Calculated properties

## Zn2SeS (P3m1)
r²SCAN results
wavenumber of the most intense infrared band: 258 cm^-1
band strength A of the most intense IR absorption: 375 km/mol
total infrared absorption intensity: 895 km/mol
largest ωLO among the polar modes: 334 cm^-1

## Nb3S4 (P63/m)
r²SCAN results
superconducting Tc (mu* = 0.10): 9.6 K
superconducting Tc (mu* = 0.16): 5.6 K

## trigonal bismuth trifluoride
r²SCAN results
bulk modulus: 123 GPa

## RbLuSe2 (R-3m), at 600 K
r²SCAN+rVV10 results
lattice thermal conductivity: 1.6 W m⁻¹ K⁻¹
lattice thermal conductivity without isotope scattering: 1.6 W m⁻¹ K⁻¹
κ_lat (grain size 100 nm): 1.4 W m⁻¹ K⁻¹
phonon thermal diffusivity: 1.2 mm²/s
constant-volume heat capacity: 1.42 MJ/(m³ K)
specific-heat-weighted anharmonic phonon linewidth in percent of frequency: 2.8